First-principles data

## HfNbZnIn (P4mm)
HSE06 hybrid DFT results
calculated band gap: 0.00 eV

## Pd6Te3Se (R3)
rev-vdW-DF2 results
density of states within about 0.2 eV of the Fermi energy: 0.339 states/eV per atom

## Sc₂S (P4/nmm), under biaxial strain of -0.75% in the (100) plane
DFT (PBEsol) results
calculated band gap: 0.00 eV

## GaAlPSb (P222₁)
PBEsol+D3(BJ)+SOC results
compression modulus: 71 GPa

## Y₄AsBiSb₂ (Cmmm)
WC results
density of states within about 0.2 eV of the Fermi energy: 0.153 states/eV per atom

## LaIrZn (P6̄m2)
LAK results
remark: doubtful
average band velocity magnitude at E_F: 3.840 10⁵ m/s

## cubic indium mononitride, under biaxial strain of +2.4% in the (001) plane
vdW-DF3-opt1 results
strain-induced change in total energy: 6.437 meV per atom
average in-plane stress (σ_xx + σ_yy)/2 (tensile > 0): 2.808 GPa

## NaBa₂AgBr₆ (R3), under 2 GPa pressure
SevenNet-0 (machine-learned potential) results
mean atomic volume: 31.8 Å³/atom

## YRu₂In₂C (P4/mmm)
optPBE-vdW results
mean atomic volume: 18.1 Å³/atom

## Pb5SnS5Te (P3m1)
M06-SX results
calculated band gap: 0.40 eV

## BaSe₂S (P4̄2₁m)
mBEEF results
hole effective mass (harmonic mean over directions): 1.321 m0

## YSc₃C₂ (R3̄m)
PET-MAD-S 1.6 (machine-learned potential) results
enthalpy of mixing ΔH_mix from the R3̄m end members Y₂C and Sc₂C: 13.01 meV per atom

## Na2HfZr3N6 (Cm)
DFT (PBEsol) results
mean atomic volume: 12.7 Å³/atom

## KRbMgZn2Se4 (Cm)
r2SCAN meta-GGA results
mean bond length at the Rb site for 14-fold coordination: 3.720 Å
mean bond length at the K site for 14-fold coordination: 3.687 Å

## Cs₂AgAs (Cmcm), under biaxial strain of +4.5% in the (001) plane
DFT (PBEsol) results
calculated smallest valence-to-conduction band gap at the same k-point: 1.074 eV

## MgZn₄SeTe₄ (Imm2)
DFT (PBEsol) results
electron effective mass: 0.10 m0